Formula; Space group; Method; Calculated Eg (direct) [eV]
PbBi2Ta2O9; Fmm2; hybrid DFT (HSE06); 4.26